Calculated properties

formula  symmetry  case  functional  remark  result
clean (001) surface of monoclinic ZrO2  -  ordered monolayer of the carboxylic acid C5H10O2 (R-COOH → RCOO* + H*, R = butyl, H* on a surface anion), 2.48 molecules/nm², 2 per cell  r2SCAN+rVV10 on rev-vdW-DF2 geometries  not checked against measurements; the surface may rebuild to a lower form; includes a rearrangement of the surface  reaction energy per molecule (from the uncoated surface and the gas, negative if favourable) -3.01 eV
the reaction CH2C(CH)CH2* → CH2C(C)CH2* + H* on Al-terminated NiAl(100)  -  -  rev-vdW-DF2  an H atom lies under the surface at this top, so a lower path may exist; a much lower path may exist  C-H distance in the transition state (breaking bond) 1.77 Å; magnitude of the transition state's imaginary frequency (rigid slab) 101 cm-1; net Bader charge on the adsorbate in the transition state -2.89 e; zero-point correction to the forward barrier -0.13 eV
atomic S on the Al-terminated γ-TiAl(110) surface  -  indices of the four-atom cell, 1.5 S atoms/nm², most stable site  rev-vdW-DF2  -  vibrational frequency of S in the fixed host (lowest of three modes) 133 cm⁻¹; vibrational frequency of S in the fixed host (middle of three modes) 243 cm⁻¹; vibrational frequency of S in the fixed host (highest of three modes) 257 cm⁻¹
c-[C(O)CHCH2CHCHCHCHCH]* + O* → c-[C(O)CCH2CHCHCHCHCH]* + OH* on Rh(100)  -  -  harmonic transition-state theory on r2SCAN+rVV10//rev-vdW-DF2  the same calculation in rev-vdW-DF2 missed its lab check on barriers  log10 of the forward rate constant in s⁻¹ (200 °C, per site at unit coverages) 2.1; log10 of the forward rate constant in s⁻¹ (300 °C, per site at unit coverages) 3.9; log10 of the forward rate constant in s⁻¹ (400 °C, per site at unit coverages) 5.2; log10 of the backward rate constant in s⁻¹ (300 °C, per site at unit coverages) 7.9
the gas-phase protolysis WO(CH3O)2F2 + CH3OH → WO(CH3O)3F + HF  -  -  ωB97X-D3(BJ)  -  activation entropy at 298 K and 1 bar (from separated reactants, singlet path) -182.1 J/(mol K); zero-point contribution to the activation enthalpy (from separated reactants, singlet path) -2.3 kJ/mol
wurtzite ZnO  P63mc  Pb on Zn's site, neutral, 1e20 defects/cm³, averaged over directions  PBEsol (partly with r2SCAN force constants) + T-matrix and Boltzmann transport  the same calculation in r2SCAN missed its lab check  lattice thermal conductivity at 300 K (free paths limited by boundaries to 20 nm) 8.57 W/(m K); lattice thermal conductivity at 300 K (free paths limited by boundaries to 100 nm) 14.4 W/(m K); lattice thermal conductivity at 300 K (free paths limited by boundaries to 1000 nm) 19.5 W/(m K)
MFM capacitor at 0 V (ferroelectric: Pca21 Hf0.5Zr0.5O2 (001), both electrodes: Si-terminated CoSi2 (001))  -  8 cation planes thick, ordered alloy, fluorite-type CoSi2 strained to fit the film, abrupt single-domain model, polarization counted from cubic fluorite, with 1/2 O removed and 1/2 F added for each outermost cation at its top interface, polarized toward the top interface, planes counted from the interface that the polarization points away from  r2SCAN+rVV10  not checked against measurements; the electrode is strained by up to 5.1%  density of states at the Fermi level in cation plane 7 0.0045 per eV per cation; density of states at the Fermi level in cation plane 8 0.12 per eV per cation
V_O–2H complex near the interface of the HfO2/SiO2 stack with Si0.75Ge0.25(001) strained to Si  -  in amorphous SiO2, 0.9 Å from interface 1, where SiO2 meets the top (001) surface of Si0.75Ge0.25  DFT (r2SCAN)  one site in one model; not checked against measurements  binding energy (positive if bound) relative to 2 separate atoms of interstitial H 1.2 Å into the amorphous SiO2 (Fermi level at the VBM of Si0.75Ge0.25) 1.55 eV; binding energy (positive if bound) relative to 2 separate atoms of interstitial H 1.2 Å into the amorphous SiO2 (Fermi level at mid-gap of Si0.75Ge0.25) 0.98 eV; binding energy (positive if bound) relative to 2 separate atoms of interstitial H 1.2 Å into the amorphous SiO2 (Fermi level at the CBM of Si0.75Ge0.25) 0.41 eV
a Ge dangling bond (backed by two Si and one Ge) near the interface of SiO2 on relaxed Si0.5Ge0.5(001)  -  0.5 Å into the Si0.5Ge0.5 from interface 2, total charge 0, reaction: Ge-H → bare Ge + H in a nearby bond  RPBE  one path at one site in one model; the products have a lower arrangement; the same calculation in HSE06 missed its lab check  reaction energy (final less initial state) 1.71 eV
wurtzite ZnS with Ca on 33.3% of the cation sites  -  stress-free, one quasi-random Zn32Ca16S48 cell, uniform polarization reversal through the layered hexagonal structure  DFT (PBEsol)  the same calculation in r2SCAN+rVV10 missed its lab check; real films switch at far lower fields  intrinsic coercive field from the path's steepest slope (forward) 18.6 MV/cm; intrinsic coercive field from the path's steepest slope (backward) 18.2 MV/cm
wurtzite GaN  P63mc  Mn on Ga's site next to interstitial N, in its lowest form at each charge  DFT (r2SCAN)  not checked against measurements  relaxation volume (charge 0) 11.0 Å³; slope of the formation energy with tensile biaxial strain in the (001) plane (charge 0) -250 meV/%; slope of the formation energy with tensile strain under uniaxial stress along [100] (charge 0, minimum over orientations) -125 meV/%; slope of the formation energy with tensile strain under uniaxial stress along [100] (charge 0, maximum over orientations) -3 meV/%
Ru/Rh(2 ML)/Cu(111) (single adatom, pseudomorphic film)  -  -  RPBE  not checked against measurements; the adatom is metastable, as it's lower once it enters or rearranges the surface; the adatom is partly embedded, or the surface buckles under it; probably depends on the cell's size; functionals disagree on its spin; the added element's arrangement is assumed  hopping diffusion barrier in the easiest direction 0.112 eV; hopping diffusion barrier in the second easiest direction 0.112 eV
the reaction Ir(EtCp)(cod)* → Ir(cyclo[C(CH2CH2)CHCHCHCH])(cod)* + H* on Ir(100)  -  cod: 1,5-cyclooctadiene  RPBE//rev-vdW-DF2  the reactant is unbound in this method, so this means little  activation barrier from the adsorbed reactant 0.83 eV
[Ru(C3H4N2)3(H2O)3]3+ (solvent: water)  -  octahedral, doublet, ligand bound by 3 ring N, protonated at ring N ×3; ligand, in any protonation state: imidazole  B3LYP-D4/C-PCM with 12 explicit outer waters  -  mean bond length from Ru to the ligand's ring N 2.036 Å; mean bond length from Ru to water 2.097 Å; number of hydrogen bonds donated to the outer waters 8; number of hydrogen bonds accepted from the outer waters 0.00
the gas-phase dissociative ionization e⁻ + VH(vinyl)3 → VH(vinyl)2 + C2H3⁺ + 2 e⁻  -  -  PBE0-D3(BJ)//ωB97X-D3(BJ)  not checked against measurements  thermochemical threshold energy at 0 K 10.80 eV
fully dehydroxylated, siloxane-bridged α-quartz SiO2(0001) following uptake of 2.8 HCl/nm² on the clean surface  -  removal of one surface atom as H2O(g), simulation cell with a 1.44 nm² cross-section parallel to the surface  r2SCAN+rVV10  not checked against measurements; a rebuilt layer, which a real surface needn't reach; an upper bound  removal energy (at the easiest site found, with any ligands taken from the surface) 2.22 eV
TiN(111) with a mixed O/OH termination (O:OH = 2:1) filling all sites of the next N layer  -  C atom (in C2H5Zn; bonded to 3 H and C) of the adsorbed product of the step O-H* + ZnEt2 → O-ZnEt* + C2H6, adsorbed at a surface density of 1.08 × 10¹⁴ per cm²  r2SCAN+rVV10  an idealized termination; the product may have lower forms  shortest bond length C-H 1.09 Å; longest bond length C-H 1.10 Å; bond length C-C 1.53 Å; height above the adsorbate-free surface's top heavy atom 3.1 Å
cubic RuSi (ruthenium monosilicide)  Pm-3m  substitutional Pd impurity at the Si site  optB86b-vdW on r2SCAN geometries  not checked against measurements; may not be converged with the cell's size  solution energy (against bulk Pd and bulk Si) 1.64 eV
β-trisilicon tetranitride  P6_3/m  substitutional O impurity at the N site, site: N, Wyckoff 2c (3-fold axis), charge state: -1  HSE06 (partly with r2SCAN force constants) + T-matrix  not checked against measurements; the defect's scattering is probably a little low; a charged defect's resonance can depend on the cell's size; this method makes the pure crystal's conductivity far too high  lowest resonant phonon-scattering frequency (sharp or broad, from the scattering phase shifts) 5.4 THz
amorphous InGaZnO4 with 6.9 OH per nm²  -  band of the O-H stretch of hydrogen-bonded OH bonded to Ga and In (one mode per cell) at the reacting site before the step O-H* + WF6 → O-WF5* + HF, 1.2 nm² cell  rev-vdW-DF2  one small patch, and a learned potential made the glass  mean length of the stretching bonds 0.995 Å
In-Ga-Zn oxide (amorphous, 2:1:1 metal atomic ratio)  -  H atom (neighbours In at 1.78 Å (which has 3 O), In at 2.12 Å (5 O); nearest O at 2.61 and 2.70 Å) at an O vacancy with one H 2.3 Å away (charge 0; as H on metal; the missing O was bonded to 4 In; the metals nearest to the vacant site are In at 1.9 Å, In at 2.3 Å, In at 2.6 Å, In at 2.8 Å and In at 3.5 Å)  HSE06 on r2SCAN geometries  not checked against measurements; a learned potential made the glass; this form is never the stable one in HSE06  isotropic ¹H hyperfine coupling 36.4 MHz; principal ¹H hyperfine value (smallest in size) 34.4 MHz; principal ¹H hyperfine value (middle in size) 34.7 MHz; principal ¹H hyperfine value (largest in size) 40.0 MHz
C-type scandium(III) oxide  -  As interstitial migration, path: the lowest for long-range travel, charge -1  DFT (r2SCAN)  not checked against measurements  migration barrier 1.19 eV; migration volume (positive if pressure raises the barrier) 4.0 Å³; slope of the migration barrier with tensile biaxial strain in the (001) plane (minimum over orientations) -209 meV/%; slope of the migration barrier with tensile biaxial strain in the (001) plane (maximum over orientations) 38 meV/%; slope of the migration barrier with tensile strain under uniaxial stress along [110] (minimum over orientations) -118 meV/%; slope of the migration barrier with tensile strain under uniaxial stress along [110] (maximum over orientations) 52 meV/%
Si (elemental silicon)  -  defect pair of Ni in an interstitial position and a substitutional S atom, charge +1, spin 1/2, about C1 symmetry, nucleus: Ni with 1 S at 2.22 Å and 5 Si at 2.28 to 2.57 Å, part of the defect and with the most spin  r2SCAN on HSE06 geometries  not checked against measurements  quadrupole coupling eQVzz/h of ⁶¹Ni -7.01 MHz
NbSi2  P6222  dissolved Cu, rich limits set by the pure elements or spontaneous vacancies, ignoring other compounds  RPBE on r2SCAN geometries  the same calculation in r2SCAN missed its lab check  equilibrium activation energy of diffusion by Si vacancies, from its most stable site (Nb-rich) 2.30 eV; equilibrium activation energy of diffusion by Si vacancies, from its most stable site (Si-rich) 3.09 eV